- Sc6AlN7 in C2/m: DFT (PBEsol) volume 10.8 Å3/atom